Calculated properties

Q: What does r2SCAN meta-GGA give for an In atom (neighbours O at 2.12, 2.12, 2.16, 2.20 and 2.20 Å; nearest metal Zn at 2.98 Å; 5.64 Å from the defect) at an O vacancy holding one H (charge 0; as H on metal; the missing O was bonded to 2 Ga and 1 Zn; nearest metals Zn at 1.7 Å, Ga at 1.7 Å, Ga at 2.7 Å, Ga at 3.6 Å and In at 3.8 Å) in amorphous InGaZnO₄ with a low mass density of 4.75 g cm⁻³ (remark: not checked against measurements; a learned potential made the glass; it may ionize in a larger cell; this method's Ga and In couplings were 30 to 70% too small in two measured radicals; the isotropic part lacks core polarization; this form is never the stable one in HSE06)?
A: The isotropic ¹¹⁵In hyperfine coupling is 439 MHz, the principal ¹¹⁵In hyperfine value (smallest in size) is 424 MHz, the principal ¹¹⁵In hyperfine value (middle in size) is 425 MHz and the principal ¹¹⁵In hyperfine value (largest in size) is 468 MHz.